DFT results

an iridium (111) coating on Al-terminated Ti₂AlC (0001) was studied in r2SCAN+rVV10 (remark: this method failed its lab check), where its work of separation equals 4.69 J/m^2, its metal–substrate work of adhesion W_a (not exceeding 2σ_metal) equals 4.69 J/m^2 and its contact angle θ equals 52 °.
Within r2SCAN+rVV10 with HSE06 band edges, a magnesium silicide (111)/beryllium oxide (101̄0) junction is found to have a valence band offset ΔE_v (positive if lower in BeO) of 5.34 eV and a conduction band offset ΔE_c (positive if lower in BeO) of -3.72 eV.